First-principles data

Calculations on Zn at the fcc Cu Σ19(331)[1-10] symmetric tilt grain boundary (solute in place of a boundary-plane Cu atom, 1 per 1.11 nm²) with DFT-r2SCAN (remark: this method missed its lab check) yield a segregation energy relative to a substitutional site in bulk Cu (negative = favorable segregation) of -0.07 eV.